{"formula": "H2HfS", "sg": "R3m, rhombohedral", "xc": "mBEEF", "energy of formation [eV/atom]": -0.87}
{"formula": "Na2N2C2SO", "sg": "Pm", "xc": "MACE-MPA-0+D3(BJ) (machine-learned potential)", "energy of formation [eV/atom]": -0.72}